clean (0001) surface of ruthenium, tricarbonyl(trimethylenemethane)ruthenium adsorbed on a full inhibitor layer of benzoic acid (bound by PhCOOH → C7H5O2* + ½ H2; 1.9 per nm²), surface cell area 1.57 nm² by r2SCAN+rVV10 → shortest C–H distance between the molecule and an inhibitor (C in the molecule, H in the inhibitor) 2.48 Å, net molecular charge in the adsorbed state (Bader partitioning) -0.01 e